Calculated properties

Calculations on Mn<sub>3</sub>Si<sub>2</sub>W<sub>3</sub> [R32] with hybrid DFT (HSE06) (remark: doubtful: a missing or small moment may come from starting with too little spin, or none) yield an energy of mixing from Mn3Si and W3Si in the Pm-3n structure of 566.7 meV/atom.